When BeAg2SnS4 (space group I-42m, #121) is calculated with r2SCAN meta-GGA, the E_form is -0.5 eV/atom.
When the (10-10) surface of Sr2MgS3 (space group P-3m1) (10.5 Å film) is calculated with DFT (PBEsol), the E_vac − E_CBM is 3.0 eV.
When N incorporated on the O sublattice (N(O)) in CdGeTeO6 (space group P312, #149) (1 in 18) is calculated with r2SCAN meta-GGA, the substitution energy is 4.5 eV.
When Bi incorporated on the Ge sublattice (Bi(Ge)) in melilite-type Ba2FeGe2O7 (1 in 8) is calculated with DFT (PBEsol), the computed largest E_g near the Fermi energy is 1.296 eV and the computed HOMO-LUMO energy gap ΔE_HL is 0.000 eV.
When the (010) face of Ga3NAsSb (space group Cm, #8) (7.6 Å film) is calculated with r2SCAN meta-GGA, the ionisation energy is 5.1 eV.
We ran optPBE-vdW on a neutral vacancy on the Ag sublattice (V(Ag)) (12-fold site) in Ag4CuIn (space group P4/mmm, #123) (24-atom cell) and found that its density of states within about 0.4 eV of the Fermi energy is 0.318 states/eV per atom.
When neutral As on the Te site (As(Te)) (6-fold site) in a sheet of As2Te3 (35-atom cell) is calculated with DFT-LDA, the computed largest E_g near the Fermi energy is 0.637 eV and the computed HOMO-LUMO energy gap ΔE_HL is 0.000 eV.
We ran AM05 on the (110) face of Pt3Au (space group Pmmm, #47) (11.4 Å film) (remark: doubtful: it includes the strain energy of another functional's geometry) and found that its surface energy γ is 1.9 J/m^2.